Computed values

| Compound | Space group | System | Method | Calculated bandgap [eV] | experiment |
|---|---|---|---|---|---|
| tetragonal Na3V6N11 | #100 | +3.6% biaxial strain in the (100) plane | r2SCAN meta-GGA | 1.02 | - |
| rhombohedral BiOF | #166 | -1.2% biaxial strain in the (0001) plane | HSE06@PBE | 4.13 | unstrained BiOF (P4/nmm): band gap 3.4 eV |